DFT results

r²SCAN predicts that hexagonal LaTaGe3 (P63/mmc) has an absorption of a small sphere in water (400 to 700 nm) of 9.5 μm²/μm³ and an absorption of a small sphere in water (700 to 1350 nm) of 4.6 μm²/μm³. r²SCAN predicts that monoclinic Y3Pd2Al4 (C2/m) has a bulk modulus of 86 GPa. r²SCAN predicts that rhombohedral La2YRh9 (R-3m) has an electrons per atom (filled shells, Rh 4d) of 8.2 and a band centre from the Fermi level (filled shells, Rh 4d) of -2.48 eV. r²SCAN gives trigonal LiTbCu2P2 (P-3m1) a mean Bader charge (Li) of 0.86 e, a mean Bader charge (Tb) of 1.69 e, a mean Bader charge (Cu) of 0.04 e and a mean Bader charge (P) of -1.32 e.